Computed values

At the r2SCAN level, the (011) surface of Be3SiB2 (Pnma) shows a specific surface energy of 1.39 J/m².
According to r2SCAN, the (110) facet of calcium zinc zirconium sulfide (CaZnZrS4) (P4_122, #91) has a specific surface energy of 0.48 J/m².
At the r2SCAN level, the (10-12) facet of lithium barium arsenide (LiBaAs) (P-6m2, #187) (remark: may be polar) shows a specific surface energy of 0.63 J/m².
According to r2SCAN, a Ba2 Br1 Li1 O6(111) slab (Fm-3m, #225) has a specific surface energy of 0.62 J/m².
At the r²SCAN+rVV10 level, the (110) facet of BTON (BaTaO2N) (Pmc2_1, #26) shows a specific surface energy of 1.28 J/m².
At the r2SCAN level, the (20-1) facet of chromium sulfide (Cr5S8) (C2/m, #12) shows a specific surface energy of 0.64 J/m².
At the r2SCAN level, the (112) facet of zirconium titanium chromium germanide (ZrTiCr2Ge2) (I4mm, #107) shows a specific surface energy of 1.51 J/m².
According to PBEsol, an intermetallic HfNbMn4(10-10) slab (P6_3mc, #186) has a specific surface energy of 2.97 J/m².
According to r²SCAN+rVV10, the (210) surface of NbFe2 (Fd-3m) has a specific surface energy of 3.10 J/m².
According to r2SCAN, the (130) facet of tantalum cobalt carbide (Ta4CoC2) (Cmcm, #63) has a specific surface energy of 2.43 J/m².
At the r²SCAN+rVV10 level, the (11-22) facet of thallium cadmium telluride (Tl2Cd3Te4) (P-3m1, #164) shows a specific surface energy of 0.36 J/m².
At the r2SCAN level, a Bi1 Fe1 Mn1 O12 Sr3 Ta2(001) slab (Cc, #9) (remark: may be polar) shows a specific surface energy of 1.07 J/m².
At the r2SCAN level, the (210) facet of tantalum nickel boride (TaNiB) (Pnma, #62) (without spin polarization) shows a specific surface energy of 3.06 J/m².
At the r2SCAN level, the (10-12) surface of MnFeAl (P63/mmc) shows a specific surface energy of 1.85 J/m².
At the r²SCAN+rVV10 level, the (311) surface of ReTeS (F-43m) (remark: may be polar) shows a specific surface energy of 1.00 J/m².
At the r²SCAN+rVV10 level, the (102) facet of lithium indium gallium selenide (Li2InGaSe4) (I-4, #82) shows a specific surface energy of 0.60 J/m².